First-principles data

Cs2PbCl4Br2 [I4/mmm]
functional: GGA-PBEsol
remark: doubtful
mean electronic dielectric constant ε∞: 3.710
long-wavelength refractive index n∞ averaged over polarisation directions: 1.926

ZnCd₄S₂Se₃ [Imm2]
functional: GGA-PBEsol
remark: doubtful
mean electronic dielectric constant ε∞: 7.360
long-wavelength refractive index n∞ averaged over polarisation directions: 2.713

CuNbO₃ [C2/m], (100) plane strained biaxially by +3%
functional: r2SCAN meta-GGA
remark: doubtful
mean electronic dielectric constant ε∞: 5.620
long-wavelength refractive index n∞ averaged over polarisation directions: 2.371

YLuSi₂O₇ [C2]
functional: GGA-PBEsol
mean electronic dielectric constant ε∞: 3.309
long-wavelength refractive index n∞ averaged over polarisation directions: 1.819

GaB₄As₄Sb [I4̄]
functional: GGA-PBEsol
mean electronic dielectric constant ε∞: 11.54
long-wavelength refractive index n∞ averaged over polarisation directions: 3.397

Ca2SiS4 [Ama2]
functional: r2SCAN meta-GGA
mean electronic dielectric constant ε∞: 4.666
long-wavelength refractive index n∞ averaged over polarisation directions: 2.160

Cs₅AuO₂Te [P4/mmm]
functional: DFT-LDA
remark: doubtful
mean electronic dielectric constant ε∞: 4.021
long-wavelength refractive index n∞ averaged over polarisation directions: 2.005

Na₂Ge₂O₅ (sodium digermanate) [C2/m], at the lattice parameters of Na₂Ti₂O₅
functional: GGA-PBEsol
remark: doubtful
mean electronic dielectric constant ε∞: 3.669
long-wavelength refractive index n∞ averaged over polarisation directions: 1.915

NaInTe₂ [P3̄m1]
functional: GGA-PBEsol
remark: doubtful
mean electronic dielectric constant ε∞: 11.22
long-wavelength refractive index n∞ averaged over polarisation directions: 3.350

Cs₂GeF₂Cl₄ [I4/mmm], (001) plane strained biaxially by +1%
functional: r2SCAN+D3(BJ)-ATM
mean electronic dielectric constant ε∞: 2.424
long-wavelength refractive index n∞ averaged over polarisation directions: 1.557
birefringence (ne − no): -0.058

KLi₂Sb [R3̄m]
functional: GGA-PBEsol
remark: doubtful
mean electronic dielectric constant ε∞: 7.008
direction-averaged lattice contribution to the thermal conductivity at 300 K: 1.584 W/mK
phonon thermal conductivity perpendicular to the c-axis at 300 K: 2.069 W/mK
c-axis phonon thermal conductivity κph at T = 300 K: 0.616 W/mK
average lattice thermal conductivity of the isotopically pure crystal at 300 K: 1.622 W/mK
long-wavelength refractive index n∞ averaged over polarisation directions: 2.647

MgHgZnS₃ [Imm2]
functional: DFT-LDA
remark: doubtful
mean electronic dielectric constant ε∞: 6.551
long-wavelength refractive index n∞ averaged over polarisation directions: 2.559

K₂YBiSe₂S₂ [P2/m]
functional: r2SCAN+D3(BJ)-ATM
mean electronic dielectric constant ε∞: 5.873
long-wavelength refractive index n∞ averaged over polarisation directions: 2.424

CdSiCl₆ [R3̄]
functional: DFT-LDA
mean electronic dielectric constant ε∞: 4.189
long-wavelength refractive index n∞ averaged over polarisation directions: 2.047
birefringence (ne − no): 0.071

CsPbO₆I [P312], under 5 GPa pressure
functional: DFT-LDA
mean electronic dielectric constant ε∞: 3.508
long-wavelength refractive index n∞ averaged over polarisation directions: 1.873

Ag₃ScCl₆ [R3̄]
functional: GGA-PBEsol
mean electronic dielectric constant ε∞: 4.612
long-wavelength refractive index n∞ averaged over polarisation directions: 2.147
birefringence (ne − no): -0.015